Simulation summary

Calculations on Mg3In in P63/mmc with HSE12s yield an average DOS within approximately ±0.4 eV of the Fermi level of 0.403 states/eV per atom. Calculations on actinium oxide (Ac2O3) in P-3m1, No. 164 with r2SCAN+D3(BJ)-ATM yield a calculated largest spacing between adjacent energy levels near the Fermi level of 4.131 eV and a calculated ε(lowest unoccupied) − ε(highest occupied) of 4.131 eV.